Simulation summary

beta-silicon nitride (P6$_{3}$/m), S at the N position (SN), 2c (on the threefold axis) N site, charge +1 by r2SCAN meta-GGA -> S displacement from the ideal lattice site 0.00 Å
zinc-blende aluminum phosphide (F$\bar{4}$3m), S at the P position (SP), charge +1 by r2SCAN meta-GGA -> S displacement from the ideal lattice site 0.00 Å